We ran DD-RSH-CAM on As2SSe2 in R-3m and found that its calculated smallest direct gap is 0.741 eV. We ran AFQMC on MgCdSSe in R3m and found that its cohesive energy is 3.251 eV/atom. We ran PET-MAD-S 1.6 (machine-learned potential) on In2WTi3 in P4/mmm, #123 and found that its formation energy is -0.2 eV/atom. When GaIn in P-6m2, #187 is calculated with r²SCAN, the density of states within about 0.2 eV of the Fermi level is 0.428 states/eV per atom, the mean Fermi velocity is 14.15 10⁵ m/s, the Drude plasma energy (mean over directions) is 10.75 eV, the Drude plasma energy (in the basal plane) is 10.45 eV, the Drude plasma energy (along c) is 11.33 eV and the resistivity times mean free path, ρλ (mean over directions) is 6.700 10⁻¹⁶ Ω m². We ran BKS (force field) on alpha-cristobalite silicon dioxide (biaxially strained by -1% in the (100) plane) and found that its energy relative to the unstrained cell is 0.488 meV/atom and its mean in-plane stress, positive in tension is -0.626 GPa. When Mg2CdZnSe4 in R3m is calculated with mBJ, the mean electron effective mass is 0.22 m_e. We ran LDA on SnCdO2 in I-42d, #122 and found that its density of states within about 0.2 eV of the Fermi level is 0.164 states/eV per atom. When Ba3GeN in Pm-3m, #221 (in the Ba3SnN lattice) is calculated with r²SCAN, the density of states within about 0.2 eV of the Fermi level is 1.478 states/eV per atom, the Drude plasma energy (mean over directions) is 2.705 eV and the resistivity times mean free path, ρλ (mean over directions) is 16.38 10⁻¹⁶ Ω m².